DFT results

Calculations on the (100) surface of DyPt2Ge2 in P4/nmm (ending in DyPt2Ge2 over DyPt2Ge2) with r²SCAN yield an electron work function of 4.2 eV.
With r²SCAN, we obtain for a CsCl-type GdCd(111) slab in Pm-3m (top layer half a plane of Cd, then Gd) an electron work function of 3.3 eV.
With r²SCAN, we obtain for a Ba₂InIrO₆(001) slab in C2/m (top layer half a plane of In, then O) an electron work function of 4.2 eV.
With r²SCAN, we obtain for a SrMg₁₁Ag(010) slab in C2/m (top layer half a plane of Mg, then 2 Mg and 2 Mg) an electron work function of 3.6 eV.
With r²SCAN, we obtain for a Nb₄GaC₃(10-10) slab in P6₃/mmc (top layer Ga (out of Nb₂GaC₂), then 2 Nb (out of Nb₄C₂), 2 C (out of Nb₂GaC₂), Nb₂Ga (out of Nb₂GaC₂), Nb₂C₂ (out of Nb₄C₂), Nb₂C₂ (out of Nb₂GaC₂) and Nb₂GaC₂) an electron work function of 3.8 eV.
With r²SCAN, we obtain for the (001) surface of RhIr3 in I4/mmm (ending in RhIr over 2 Ir) an electron work function of 5.4 eV.
Calculations on a TbIrSi(001) slab in Pnma (top layer Tb, then Si) with r²SCAN yield an electron work function of 2.6 eV.
Calculations on a SrMg₄Ga(010) slab in Cmcm (top layer 2 Mg, then Mg) with r²SCAN yield an electron work function of 3.5 eV.
Calculations on the (10-10) surface of ErAl2Ge2 in P-3m1 (ending in AlGe over AlGe) with r²SCAN yield an electron work function of 4.6 eV.
With r²SCAN, we obtain for a PrRuSn(001) slab in Pnma (top layer Pr, then Sn) an electron work function of 2.3 eV.
Calculations on a CuPdOSe(211) slab in P4/nmm (top layer half a plane of Cu, then PdO) with r²SCAN yield an electron work function of 5.1 eV.
Calculations on a Pd₂ZrGa(111) slab in Fm-3m (top layer Pd, then Zr) with r²SCAN yield an electron work function of 4.2 eV.
Calculations on a MAX-phase Ti₂GaN(10-10) slab (top layer half a plane of N, then Ti₂Ga) with r²SCAN yield an electron work function of 4.3 eV.
With r²SCAN, we obtain for a LaScGa₂Al₂(10-11) slab in P-3m1 (top layer Ga, then Al) an electron work function of 4.0 eV.
Calculations on a ScV₂Ga₄(110) slab in I4/mmm (top layer Ga, then 2 V) with r²SCAN yield an electron work function of 4.8 eV.
Calculations on the (101) surface of Nb2GeSiSb2 in P-4m2 (ending in half a plane of Sb over Ge) with r²SCAN yield an electron work function of 4.6 eV.
With r²SCAN, we obtain for a rocksalt yttrium phosphide(100) slab in Fm-3m (top layer YP, then YP) an electron work function of 4.0 eV.
Calculations on a LuZrSb(110) slab in I4/mmm (top layer half a plane of Zr, then LuSb) with r²SCAN yield an electron work function of 3.5 eV.
Calculations on the (010) surface of FeGaAl in Pmmm (ending in Ga over FeAl) with r²SCAN yield an electron work function of 4.7 eV.
With r2SCAN+rVV10, we obtain for a Tb₆CoTe₂(011) slab in Pmc2₁ (top layer 2 Tb, then Te) an electron work function of 3.1 eV.
Calculations on a CuAuSn(110) slab in I4/mmm (top layer AuSn, then Cu) with r²SCAN yield an electron work function of 4.4 eV.
With r²SCAN, we obtain for a ZrNiAl(11-21) slab in P-62m (top layer 2 Ni, then 2 Zr) an electron work function of 4.0 eV.
Calculations on a SrMg₂ Laves phase(0001) slab (top layer 3 Mg, then Sr) with r²SCAN yield an electron work function of 3.6 eV.
With r²SCAN, we obtain for a Eu₂AuGe₃(001) slab in Fmmm (top layer AuGe, then 2 Ge) an electron work function of 4.8 eV.